{"compound": "SnBrI", "space_group": "Pnma", "method": "rVV10", "hole effective mass (harmonic mean over directions) [m_0]": 0.551, "G_VRH [GPa]": 8.46, "Young's modulus E in the Hill approximation [GPa]": 21.82, "Hill-averaged Poisson ratio": 0.290}
{"compound": "C4H5N3O2", "space_group": "No. 1", "system": "at 6 GPa", "method": "sX-LDA", "calculated direct gap E_g,dir [eV]": 2.502}